First-principles data

Compound, Space group, Theory, Theoretical Eg (direct) [eV]
Hf2O7SSi2, "Cm, no. 8", HSE06@PBE, 5.220